DFT results

trigonal NiCd2O3 [P-3m1], tetrahedral spin order
functional: LDA
maximum spin magnetic moment on a single atom: 1.431 μB
energy measured from the state obtained with initially parallel spins: 24.98 meV per Ni atom

triclinic C32H22CuN8O4S4 [P1], under an applied pressure of 4 GPa
functional: LDA+U
maximum spin magnetic moment on a single atom: 0.000 μB

monoclinic VBaI4 [P2/m], magnetic configuration: parallel
functional: LDA
maximum spin magnetic moment on a single atom: 2.739 μB

hexagonal MnI3 [P6_3/mcm]
functional: HSE06
maximum spin magnetic moment on a single atom: 4.266 μB